DFT results

| Crystal | Symmetry | System | Theory | Work function [eV] |
|---|---|---|---|---|
| TiCu | P-6m2 | (11-20) surface, 5.4 Å film | GGA-PBE | 3.28 |
| rock-salt ScN | Fm-3m | (110) surface, 7.9 Å film | LDA | 3.53 |